Calculated properties

When the reaction O-SiH2(NEt2)* + H2O → O-SiH(NEt2)(OH)* + H2 (co-reactant's ligand exchange; following O-H* + SiH2(NEt2)2 → O-SiH2(NEt2)* + HNEt2; the grafted Si is bonded to one O of the surface) on α-cristobalite SiO<sub>2</sub>(101) with a single-silanol density of 4.9 nm⁻² (cell area 1.63 nm²) is calculated with r²SCAN+rVV10, the highest occupied level of the slab relative to the vacuum level before the reaction is -6.24 eV, the slab LUMO energy relative to vacuum before the reaction step is -1.05 eV and the outward dipole moment of the cell at the transition state relative to the unreacted surface is -0.10 e Å.
When layered perovskite Sr<sub>5</sub>Ti<sub>4</sub>O<sub>13</sub> (Ruddlesden-Popper type) with Ca occupying 2 of the Sr sites in every 2 formula units (lowest arrangement found, stress-free, space group Cc, the ideal Ruddlesden-Popper cell's axes a ≤ b, single domain at 0 K and fixed strain) is calculated with DFT (PBEsol) (remark: the same calculation in r2SCAN+rVV10 missed its lab check; the cell is polar, so this may be a frozen ferroelectric's response), the large-signal ε<sub>r</sub> (E ∥ b, ±1 MV/cm) is 154, the polarization change ΔP along b under a field of 1 MV/cm applied in the stiffer sense is 12.74 μC/cm², the energy-storage density W at E = 1 MV/cm (E ∥ b, stiffer polarity) is 4.45 J/cm³, the field-induced polarization at 1 MV/cm along b in the softer sense is 14.42 μC/cm² and the energy-storage density W at E = 1 MV/cm (E ∥ b, softer polarity) is 5.10 J/cm³.
When Pd2 Si1 (space group P-62m) (Fe<sub>2</sub>P structure, sheared on the (01-10) plane in the [0001] direction, all other stresses zero) is calculated with RPBE (remark: not checked against measurements; in r2SCAN an instability sets in before the peak), the engineering shear strain γ at the ideal shear strength is 16.7 %.
We ran binary-encounter-Bethe (BEB) theory on G0W0 levels//ωB97X-D3(BJ) on gaseous In(EtCp)Me (name: (ethylcyclopentadienyl)(methyl)indium) (remark: not checked against measurements) and found that its energy of the electron-impact ionisation cross-section maximum is 70 eV.
When an O atom (bonded to 3 In; 3.61 Å from the defect) at interstitial H (charge -1; as a hydroxyl; nearest metals In at 2.6 Å, In at 2.7 Å, In at 2.8 Å, In at 3.5 Å and In at 3.6 Å) in amorphous In2O3 is calculated with DFT (r2SCAN) (remark: such values missed their lab check; a learned potential made the glass; the structure isn't a minimum in HSE06; it may ionize in a larger cell; metals trap two of the electrons, and in HSE06 such forms are almost never as stable as charge +1; includes a lasting rearrangement of the glass), the nuclear quadrupole coupling constant C_Q of ¹⁷O is 5.65 MHz and the quadrupolar asymmetry is 0.62.
When NiO(iPr-dad) adsorbed on Ni(111) (iPr-dad: 1,4-diisopropyl-1,4-diazabutadiene) is calculated with rev-vdW-DF2, the minimum Ni(ads)-Ni(surf) bond distance is 2.33 Å, the minimum bond length from adsorbed-species nitrogen to surface nickel is 1.91 Å, the minimum bond length from adsorbed-species carbon to surface nickel is 2.01 Å, the minimum bond length from adsorbed-species oxygen to surface nickel is 1.88 Å, the longest C-C bond length in the adsorbate is 1.53 Å and the internal Ni-N bond length of the adsorbate is 1.91 Å.
We ran DFT (r2SCAN) on an O atom (bonded to 1 In and 2 Ga; 2.24 Å from the defect) at an O vacancy holding one H (charge -1; as H on metal; the missing O was bonded to 3 Ga; nearest metals Ga at 1.6 Å, In at 2.2 Å, Ga at 2.3 Å, Ga at 2.9 Å and Ga at 3.4 Å) in non-crystalline In-Ga oxide of metal composition In:Ga = 1:2 (remark: such values missed their lab check; a learned potential made the glass; metals trap two of the electrons, and in HSE06 such forms are almost never as stable as charge +1) and found that its nuclear quadrupole coupling constant C_Q of ¹⁷O is 6.46 MHz and its quadrupolar asymmetry is 0.60.
When the reaction La-O + HBr → La-Br + H-O of one molecule with one La-O bond in amorphous phase of La<sub>2</sub>Si<sub>2</sub>O<sub>7</sub> (single site chosen for a low-energy product: bond length 2.64 Å, La under attack bound to 9 O, departing O bound to 3 La with angles of 95° and 138° to that bond) is calculated with r²SCAN+rVV10 (remark: a learned potential made the glass; the molecule falls apart with no barrier; the attacked bond doesn't fully break), the calculated zone-center band gap of the reacted supercell is 4.28 eV.
When gaseous AlH(NCO) (name: hydrido(isocyanato)aluminium) is calculated with binary-encounter-Bethe (BEB) theory on G0W0 levels//ωB97X-D3(BJ) (remark: not checked against measurements), the Maxwellian electron-impact ionization rate coefficient at T<sub>e</sub> = 2 eV is 3.2e-16 m³/s, the Maxwellian electron-impact ionization rate coefficient at T<sub>e</sub> = 3 eV is 2.2e-15 m³/s, the Maxwellian electron-impact ionization rate coefficient at T<sub>e</sub> = 5 eV is 1.3e-14 m³/s and the Maxwellian electron-impact ionization rate coefficient at T<sub>e</sub> = 10 eV is 6.1e-14 m³/s.
We ran r²SCAN+rVV10 on a single chlorine atom on a suspended single-layer 1H-WSe<sub>2</sub> membrane with one selenium atom missing from its upper side (resting site of an atom coming from above) and found that its m<sub>opp</sub>,max within the PAW sphere is 0.09 Bohr magnetons and its magnitude of the largest atomic moment in its PAW sphere is 0.33 Bohr magnetons.
We ran DFT (r2SCAN) on O_i point defect near the interface of a-HfO<sub>2</sub> on a-InGaZn<sub>4</sub>O<sub>7</sub> (layer: amorphous HfO<sub>2</sub>, distance from interface 1: 2.4 Å, bonded atoms: 3 Hf + 1 O (charge +2), 4 Hf (charge -2)) (remark: one site in one model; a metastable level in HSE06; the glass itself may hold the carrier; the defect moves or rebonds away from this site; its depth differs with its charge; the same calculation in HSE06 missed its lab check) and found that its defect level (+2/+1) above E<sub>V</sub> of a-InGaZn<sub>4</sub>O<sub>7</sub> is 0.83 eV.
We ran optB88-vdW on rev-vdW-DF2 geometries on an ordered monolayer of the phosphonic acid C6H6F9O3P (R-PO(OH)2 → RPO3H* + H*, R = 1H,1H,2H,2H-perfluorohexyl, H* on a surface anion) on bare GaN(10-10) (3.04 molecules per nm², 1 per cell) (remark: not checked against measurements; protons moved, so the layer isn't quite the equation's product) and found that its monolayer formation energy per molecule from the uncoated substrate and the vapor (negative values favorable) is -5.97 eV.
We ran DFT (r2SCAN) on an O atom (bonded to 3 Ga; 3.05 Å from the defect) at interstitial H (charge -1; as H on metal; nearest metals Ga at 1.6 Å, Ga at 2.5 Å, Ga at 3.0 Å, Ga at 3.2 Å and Ga at 3.3 Å) in amorphous Ga2O3 (remark: not checked against measurements; a learned potential made the glass; usually not the lowest form at this charge; includes a lasting rearrangement of the glass; without the cell's charged background, about 0.2 eV higher per unit of positive charge; with the core hole its sign may differ) and found that its initial-state ΔBE(O 1s) vs. the O mean in the defect-free film is -0.20 eV and its initial-state ΔBE(O 1s) vs. the same atom without the defect is -0.14 eV.
When a Na<sub>Mg</sub> center in Mg1 O2 Zn1 (space group Pmc2<sub>1</sub>) (ordered phase of the alloy) is calculated with r²SCAN with HSE06 band edges + a polaron self-interaction correction (remark: this method missed its lab check on levels), the ZPL (e⁻ capture at q = 0) is 2.69 eV, the Franck–Condon shift for electron capture at charge 0 is 0.70 eV, the ⟨ħω⟩ (e⁻ capture, initial q = 0) is 56 meV, the lower bound on the HR factor for electron capture at charge 0 is 12.5, the classical energy barrier to non-radiative electron capture by the defect in charge state 0 is 1.41 eV and the emission FWHM at 300 K for electron capture in charge state 0 is 0.52 eV.
When an O atom (bonded to 1 In and 3 Ga; 2.94 Å from the defect) at an O vacancy holding two H (charge +2; as one H on metal and a hydroxyl; the missing O was bonded to 3 Ga; nearest metals Ga at 1.9 Å, Ga at 2.2 Å, Ga at 2.3 Å, In at 3.5 Å and Ga at 3.7 Å) in non-crystalline In-Ga oxide of metal composition In:Ga = 1:5 is calculated with DFT (r2SCAN) (remark: not checked against measurements; a learned potential made the glass; without the cell's charged background, about 0.2 eV higher per unit of positive charge; with the core hole its sign may differ), the initial-state ΔBE(O 1s) vs. the O mean in the defect-free film is 0.56 eV and the initial-state ΔBE(O 1s) vs. the same atom without the defect is 0.03 eV.
We ran ωB97M-V//ωB97X-D3(BJ) on the gas-phase dissociative electron attachment e⁻ + Co(C2Me2)(CO)2(NO) → Co(C2Me2)(CO)2 + NO⁻ (C2Me2: 2-butyne) (remark: not checked against measurements; spin-contaminated) and found that its thermochemical threshold at 0 K is 0.72 eV.
We ran HSE06-D3(BJ)//r²SCAN+rVV10 on the reaction GeH3SiH3(g) → GeH3* + SiH3* (dissociative adsorption; the two halves go to facing atoms of two dimer rows) at whichever two nearby dimer atoms give the lowest path (bare Ge and bare Ge) on clean Ge(001)-2x1 (2.56 nm² supercell) (remark: r2SCAN+rVV10 missed its lab check on barriers) and found that its activation barrier relative to the adsorbed state is 0.54 eV, its TS energy vs. separated reactants is -0.24 eV, its reverse barrier is 1.43 eV and its overall kinetic barrier (largest cumulative energy climb between any state and a later one) is 0.54 eV.
When the removal of one surface atom as TaF(g) on F-covered cubic TaN(100) at a coverage of 5.2 F atoms/nm², starting from the clean surface (0.77 nm² supercell) is calculated with r²SCAN+rVV10 (remark: not checked against measurements; an upper bound; r2SCAN+rVV10's magnetism here may be an artefact; the starting surface has a lower form), the removal energy at the easiest site found, with any ligands taken from the surface is 8.16 eV.
We ran optB88-vdW//rev-vdW-DF2 on CH adsorbed on Al-terminated Al3Ti(110) precovered with 10.7 N per nm² (1.4 nm² cell) (remark: the same calculation in rev-vdW-DF2 missed its lab check on clean surfaces; the surface itself rearranges; the layer rearranges into a higher form than its reference, and a lower one may exist) and found that its ΔE<sub>form</sub> (ref. CH<sub>4</sub>(g) and H<sub>2</sub>(g)) is 0.94 eV and its change in E<sub>ads</sub> with respect to the pristine surface (positive = less strongly bound) is -0.23 eV.
We ran TASK on r²SCAN geometries on F-43m ZnSe containing 3.4×10²⁰ cm⁻³ of Al_Zn defects (1.56% of Zn sites) (without spin-orbit coupling, periodic arrangement of neutral dopant atoms, undoped bulk r2SCAN cell dimensions) (remark: the same calculation in HSE06 missed its lab check) and found that its shift of the absorption onset to higher energy on filling the rigid bands of the undoped host with as many electrons is 0.845 eV, its optical effective mass of the undoped host in the rigid-band approximation at the same electron concentration is 0.321 m_e and its unscreened free-carrier plasma energy from rigid filling of the undoped host's conduction bands to the same electron concentration is 1.22 eV.
We ran rev-vdW-DF2 on RhCp adsorbed on Si-terminated MnP-type RhSi(011) (axes b < a < c) precovered with 15.2 Si per nm² (supercell area of 1.58 nm²) and found that its adsorbate net charge from Bader charge analysis is -0.64 e, its work-function difference between the surface with and without the adsorbate is -0.30 eV and its highest unscaled harmonic adsorbate frequency ω<sub>max</sub> is 3159 cm⁻¹.
We ran ωB97X-D3(BJ) on the product complex (PC) for SiH<sub>3</sub>N(CH<sub>3</sub>)<sub>2</sub> + H<sub>2</sub>O<sub>2</sub> → SiH<sub>3</sub>OOH + HN(CH<sub>3</sub>)<sub>2</sub> (protolysis, gas phase) (multiplicity: singlet) and found that its S − S(separated reactants) at 298 K and 1 bar is -145.9 J/(mol K), its N–H bond length (additional bond between the reactants) is 1.75 Å, its Mayer bond order of the additional N–H bond between the two reactants is 0.12 and its sum of Hirshfeld charges on the atoms of the first reactant is 0.14 e.
We ran HSE06 ΔSCF on r²SCAN+rVV10 geometries on a C atom (bonded to 2 C and 2 Co) of intact adsorbed dicobalt hexacarbonyl tert-butylacetylene on bare α-Al<sub>2</sub>O<sub>3</sub> (0001) substrate (θ = 0.73 nm⁻²) (remark: not checked against measurements; a bond of the surface opens) and found that its core-level C 1s binding-energy shift (relative to C bonded to 2 C and 2 Co in gaseous CCTBA) is -0.06 eV.
When O vacancy close to the Ge(001)/HfO<sub>2</sub> interface (1.2 Å into the amorphous HfO2 from interface 1, the upper (001) face of Ge against HfO2, at a site bonded to 1 Ge + 1 Hf) is calculated with TASK (remark: one site in one model; one charge is only metastable; includes a wider rearrangement of the stack; the defect moves or rebonds away from this site; not converged with the cell's size; a lower structure may be missing; the same calculation in HSE06 missed its lab check), the thermodynamic transition level ε(+2/+1) relative to the Ge valence band maximum is 3.21 eV and the thermodynamic transition level ε(+2/0) relative to the Ge valence band maximum is 1.58 eV.